- monoclinic AuY4AsTe2 [P2/m]: r2SCAN+rVV10 plasma frequency 2.55 eV, rms Fermi velocity 3.26 ×10⁵ m/s, resistivity times mean free path 26.5 ×10⁻¹⁶ Ω m², lowest plasma frequency 2.45 eV, highest plasma frequency 2.72 eV, resistivity times mean free path along best axis 23.3 ×10⁻¹⁶ Ω m²
- monoclinic Sc6Si2Se3S [C2/m]: r2SCAN meta-GGA plasma frequency 3.72 eV, rms Fermi velocity 5.65 ×10⁵ m/s, resistivity times mean free path 21.0 ×10⁻¹⁶ Ω m², lowest plasma frequency 3.22 eV, highest plasma frequency 3.96 eV, resistivity times mean free path along best axis 18.3 ×10⁻¹⁶ Ω m²